## wurtzite gallium nitride, Sb-on-N substitution, charge +1, spin 1/2, about C1 symmetry, nucleus: Ga with 3 N at 1.93 Å and 1 Sb at 2.40 Å, 2.4 Å from the atom with the most spin
hybrid DFT (HSE06) results
remark: the isotropic part lacks core polarization
isotropic hf interaction constant a of ⁶⁹Ga: -43.2 MHz
b(⁶⁹Ga) (axial hf term, A∥ = a + 2b): -2.17 MHz